Compound & Symmetry & Theory & Bulk modulus B [GPa] \\
\hline
La$_3$Te$_3$S & R3c, no. 161 & r2SCAN+rVV10 & 57 \\